tetragonal KMgP (P4/nmm)
functional: r2SCAN meta-GGA
mass density: 2.09 g/cm^3

fluorite CeO2
functional: r2SCAN+rVV10
mass density: 7.17 g/cm^3
E_coh per atom: 7.12 eV per atom
observed: density = 7.13 g/cm³ (cubic, polycrystal, 294 K)

rhombohedral PdPt2Bi2Te2 (R3m)
functional: r2SCAN+rVV10
mass density: 11.44 g/cm^3
E_compound − E_competing phases: 67 meV atom⁻¹
E_coh per atom: 4.11 eV per atom
electronic DOS g(EF): 0.40 per eV per atom

B2 ZrRu
functional: r2SCAN meta-GGA
mass density: 9.22 g/cm^3
E_compound − E_competing phases: -218 meV atom⁻¹
E_coh per atom: 6.71 eV per atom
electronic DOS g(EF): 0.23 per eV per atom

tetragonal HfTi2Ru3 (P4/mmm)
functional: r2SCAN meta-GGA
mass density: 10.49 g/cm^3
E_compound − E_competing phases: 27 meV atom⁻¹
E_coh per atom: 6.59 eV per atom
electronic DOS g(EF): 0.22 per eV per atom

orthorhombic Ba2AlSi3 (Imm2)
functional: optB86b-vdW
mass density: 4.13 g/cm^3
electronic DOS g(EF): 0.48 per eV per atom

cubic Ba2CaSeO6 (Fm-3m)
functional: r2SCAN meta-GGA
mass density: 5.89 g/cm^3
E_compound − E_competing phases: -58 meV atom⁻¹
E_coh per atom: 4.95 eV per atom

monoclinic CsAc(CO3)2 (C2/c)
functional: r2SCAN meta-GGA
mass density: 5.03 g/cm^3
E_compound − E_competing phases: 15 meV atom⁻¹
E_coh per atom: 5.96 eV per atom

hexagonal Zr5ZnSb3 (P63/mcm)
functional: r2SCAN meta-GGA
mass density: 7.80 g/cm^3
E_compound − E_competing phases: -65 meV atom⁻¹
E_coh per atom: 4.99 eV per atom
electronic DOS g(EF): 0.42 per eV per atom

orthorhombic Cd2Nb2O7 (Ima2)
functional: r2SCAN meta-GGA
mass density: 6.16 g/cm^3
E_compound − E_competing phases: 11 meV atom⁻¹
E_coh per atom: 5.52 eV per atom
observed: Cd2Nb2O7 (cubic, Fd-3m): density = 6.2 g/cm³

orthorhombic Na2Ba2TeF4 (Cmmm)
functional: r2SCAN meta-GGA
mass density: 4.62 g/cm^3
E_compound − E_competing phases: 43 meV atom⁻¹
E_coh per atom: 4.47 eV per atom

TiNi2Zn2 (I4/mmm)
functional: DFT (PBE)
mass density: 7.46 g/cm^3
E_compound − E_competing phases: 13 meV atom⁻¹
E_coh per atom: 3.73 eV per atom
electronic DOS g(EF): 0.33 per eV per atom

trigonal Al2ZrTe4Cl2 (P-3m1)
functional: r2SCAN+D4
mass density: 4.22 g/cm^3
E_compound − E_competing phases: 20 meV atom⁻¹

tetragonal Na2BeF4 (I4/m)
functional: r2SCAN meta-GGA
mass density: 1.65 g/cm^3
E_compound − E_competing phases: 99 meV atom⁻¹
E_coh per atom: 4.51 eV per atom
observed: Na2BeF4 (orthorhombic, Pnma): density = 2.47 g/cm³ (298 K)

tetragonal AuPbBi (I4mm)
functional: r2SCAN+rVV10
mass density: 13.08 g/cm^3
E_compound − E_competing phases: 82 meV atom⁻¹
E_coh per atom: 3.12 eV per atom
electronic DOS g(EF): 0.37 per eV per atom

cubic NaOsAlH6 (F-43m)
functional: r2SCAN+rVV10
mass density: 5.89 g/cm^3
E_compound − E_competing phases: 87 meV atom⁻¹
E_coh per atom: 3.21 eV per atom

trigonal ScZrInN (P-3m1)
functional: r2SCAN meta-GGA
mass density: 6.34 g/cm^3
E_coh per atom: 5.50 eV per atom
electronic DOS g(EF): 0.591 per eV per atom

rhombohedral NiHfS2Br2 (R-3m)
functional: r2SCAN+rVV10
mass density: 5.53 g/cm^3
E_compound − E_competing phases: 28 meV atom⁻¹
E_coh per atom: 4.70 eV per atom

LuSi (Cmcm)
functional: r2SCAN meta-GGA
mass density: 8.50 g/cm^3
E_compound − E_competing phases: -80 meV atom⁻¹
E_coh per atom: 5.35 eV per atom
electronic DOS g(EF): 0.42 per eV per atom
observed: density = 8.461 g/cm³ (X-ray)

rhombohedral Cu6S5 (R-3), spin-paired calculation
functional: r2SCAN meta-GGA
mass density: 4.85 g/cm^3
E_coh per atom: 3.51 eV per atom
electronic DOS g(EF): 0.759 per eV per atom

RbAuZn (P4/nmm)
functional: r2SCAN meta-GGA
mass density: 6.80 g/cm^3
E_compound − E_competing phases: -12 meV atom⁻¹
E_coh per atom: 2.12 eV per atom
electronic DOS g(EF): 0.35 per eV per atom

monoclinic Ni2Si5P7 (C2)
functional: r2SCAN meta-GGA
mass density: 3.25 g/cm^3
E_compound − E_competing phases: 12 meV atom⁻¹
E_coh per atom: 4.32 eV per atom

LaGe3 (R-3m)
functional: DFT (PBEsol)
mass density: 7.04 g/cm^3
electronic DOS g(EF): 0.44 per eV per atom

triclinic ordered Cs0.5K0.5TaS3 (P1)
functional: r2SCAN meta-GGA
mass density: 4.11 g/cm^3
E_compound − E_competing phases: 7 meV atom⁻¹
E_coh per atom: 4.86 eV per atom

Na2Hf(OH)6 (R-3)
functional: r2SCAN+rVV10
mass density: 3.84 g/cm^3
E_compound − E_competing phases: 11 meV atom⁻¹
E_coh per atom: 4.47 eV per atom

Mg2B (Pnma)
functional: DFT (PBEsol)
mass density: 2.22 g/cm^3
electronic DOS g(EF): 0.35 per eV per atom

trigonal Au3Zn2Sn (P-3m1)
functional: r2SCAN meta-GGA
mass density: 12.50 g/cm^3
E_coh per atom: 2.84 eV per atom
electronic DOS g(EF): 0.308 per eV per atom

Cd2PI (P-42c)
functional: r2SCAN meta-GGA
mass density: 4.96 g/cm^3
E_compound − E_competing phases: 18 meV atom⁻¹
E_coh per atom: 2.08 eV per atom

NaOH (Cmcm)
functional: r2SCAN meta-GGA
mass density: 2.32 g/cm^3
E_compound − E_competing phases: -140 meV atom⁻¹
observed: density = 2.03 g/cm³

rhombohedral Ca13Mg8Te7O42 (R3)
functional: r2SCAN meta-GGA
mass density: 4.64 g/cm^3
E_compound − E_competing phases: 30 meV atom⁻¹

monoclinic Mg4BeSi10O25 (Cc)
functional: r2SCAN meta-GGA
mass density: 2.44 g/cm^3
E_compound − E_competing phases: 40 meV atom⁻¹
E_coh per atom: 6.21 eV per atom

elpasolite-type K2LiFeF6
functional: r2SCAN+U
mass density: 3.32 g/cm^3
E_compound − E_competing phases: -25 meV atom⁻¹